Simulation summary

DFT (r2SCAN) predicts that Al5IrY (space group P4/mmm, #123) has a g(EF) of 0.23 per eV per atom.